Computed values

Formula  Space group  System  Method  E_surf [J m⁻²]
GaAl2N2As  P21  (100) surface, 5.2 Å film  MACE-MPA-0 (machine-learned potential)  0.45